Computed values

| crystal | symmetry | case | theory | calculated energy gap [eV] | measured |
|---|---|---|---|---|---|
| TbYCuInC | Pmm2 | 2 + 2 superlattice | HSE06 hybrid DFT | 0.00 | - |
| BaNiRuGe2 | I-4m2 | - | r2SCAN meta-GGA | 0.00 | - |
| FrCsPtH₂ | I4mm | 3 + 3 superlattice | GGA-PBEsol | 1.26 | - |
| HfSSe | - | sheet | LDA (VWN) | 0.71 | - |
| AgNi | Cmmm | - | DFT-LDA | 0.00 | - |
| 1T-tantalum(IV) selenide | - | - | BEEF-vdW | 0.00 | TaSe2 (phase not stated): band gap = 0 eV (a metal, no gap) |
| TiNbPd4Al2 | P-3m1 | 2 + 2 superlattice | MS-PBEl | 0.00 | - |
| ZnCd₅SeSTe₄ | P3m1 | 1 + 1 superlattice | MS2 | 0.55 | - |